Simulation summary

the Hf-Zr-Pd-Bi compound Hf3Zr3PdBi2 in P-62m was studied in PBEsol, where its resistivity of a square wire of width 8 nm at 300 K equals 23.9 μΩ-cm.

Within PBEsol, the scandium copper germanide ScCuGe in P4/nmm is found to have a resistivity of a square wire of width 8 nm at 300 K of 39.4 μΩ-cm.

Within PBEsol, the calcium magnesium silicide CaMg2Si2 in P4/mmm is found to have a resistivity of a square wire of width 8 nm at 300 K of 28.9 μΩ-cm.

the Zr-Be-Ga compound ZrBeGa in P-6m2 was studied in PBEsol, where its resistivity of a square wire of width 8 nm at 300 K equals 26.0 μΩ-cm.

Within PBEsol, beta-nickel monoaluminide is found to have a resistivity of a square wire of width 8 nm at 300 K of 15.2 μΩ-cm.

the K-In compound KIn4 in I4/mmm was studied in PBEsol, where its resistivity of a square wire of width 8 nm at 300 K equals 35.5 μΩ-cm.

LaMgPd in P-62m was studied in PBEsol, where its resistivity of a square wire of width 8 nm at 300 K equals 53.8 μΩ-cm.

Within PBEsol, the strontium cobalt ruthenium arsenide SrCoRuAs2 in I-4m2 is found to have a resistivity of a square wire of width 8 nm at 300 K of 60.5 μΩ-cm.

Within PBEsol, Zr2PTe2 in P-3m1 is found to have a resistivity of a square wire of width 8 nm at 300 K of 49.9 μΩ-cm.

BaCo2Al9 in P6/mmm was studied in PBEsol, where its resistivity of a square wire of width 8 nm at 300 K equals 26.6 μΩ-cm.

the Lu-Rh-In compound LuRhIn5 in P4/mmm was studied in PBEsol, where its resistivity of a square wire of width 8 nm at 300 K equals 28.0 μΩ-cm.

Within PBEsol, NaGe (sodium germanide) in Cmcm is found to have a resistivity of a square wire of width 8 nm at 300 K of 25.7 μΩ-cm.

Co2P (dicobalt phosphide) in Fm-3m was studied in PBEsol, where its resistivity of a square wire of width 8 nm at 300 K equals 14.6 μΩ-cm.

the lithium yttrium antimonide LiYSb2 in P4/nmm was studied in PBEsol, where its resistivity of a square wire of width 8 nm at 300 K equals 46.9 μΩ-cm.

PtCuInSn in P3m1 was studied in PBEsol, where its resistivity of a square wire of width 8 nm at 300 K equals 17.6 μΩ-cm.

the sodium strontium silver phosphide NaSrAg2P2 in P-3m1 was studied in PBEsol, where its resistivity of a square wire of width 8 nm at 300 K equals 25.3 μΩ-cm.